Calculated properties

Compound	Space group	Case	Functional	Remark	Result
K3B6O10Br	R3m	Se_Br	r2SCAN with HSE06 band edges	-	zero-phonon line energy E_ZPL for capture of a hole by the defect with charge -1 3.35 eV; Franck–Condon shift for hole capture at charge -1 0.74 eV; ⟨ħω⟩ (h⁺ capture, initial q = -1) 51 meV; lower bound on the Huang–Rhys factor S for hole capture in charge state -1 14.6; classical energy barrier for hole capture by multiphonon emission at charge -1 2.29 eV; peak emission energy Eem for hole capture at charge -1 (if radiative) 2.61 eV
HfZrO4	Pc	Al_Zr–Y_Zr pair, alloy with ordered site occupancy	HSE06	the host may rearrange around Al_Zr–Y_Zr(+1); the host may rearrange around Al_Zr(+1); the host may rearrange around Y_Zr(+1)	association energy for Fermi level at the host's own trapped hole's level (energy cost of separating the pair) 1.19 eV
monoclinic ZrO2	P21/c	diffusion of interstitial silver, q = +1	HSE06	-	migration barrier for 3D percolation 2.23 eV
A15 Nb3Ge	Pm-3n	dilute C solute on Ge's site	r2SCAN	-	solution enthalpy at the solid solubility limit 3.86 eV; volume difference relative to the pure host -3.6 Å³ per solute atom
Y5ScN6	C2/m	Mg on Y's site, site 4g at 0 0.34 0, in the growth that favours it most	r2SCAN with HSE06 band edges	-	formation energy E_f of the defect with charge 0 for a Fermi level at the top of the valence band 1.76 eV; formation energy E_f of the defect with charge -1 for a Fermi level at the top of the valence band 1.76 eV
MgSn2O3	Pnma	Mg_Sn, Wyckoff 4c, x = 0.27, y = 0.25, z = 0.5, in the chemical potential limit that most favors the defect	r2SCAN with HSE06 band edges	further charges may be stable	formation energy E_f of the defect with charge 0 for a Fermi level at the top of the valence band 1.04 eV; formation energy E_f of the defect with charge -1 for a Fermi level at the top of the valence band 2.40 eV; formation energy E_f of the defect with charge -2 for a Fermi level at the top of the valence band 3.70 eV
Sr3(BO3)P	P63/mmc	Va_P	r2SCAN with HSE06 band edges	-	(+/2+) defect level above the top of the valence band 0.97 eV; (+/2+) defect level below the bottom of the conduction band 1.94 eV; (0/+) defect level above the top of the valence band 2.58 eV; (0/+) defect level below the bottom of the conduction band 0.33 eV
Ti4AlC3 (10-10) surface	P63/mmc	Al (out of Ti2AlC2) termination above 2 Ti (out of Ti4C2), 2 C (out of Ti2AlC2), Ti2Al (out of Ti2AlC2), Ti2C2 (out of Ti4C2), Ti2C2 (out of Ti2AlC2) and Ti2AlC2	r2SCAN	-	surface energy σ 2.15 J/m2